Calculated properties

Calculations on CrIr3 [P6_3/mmc] (+1.5% uniaxial deformation along [0001]) with MVS yield a magnetic moment per atom of 0.30 μB per atom.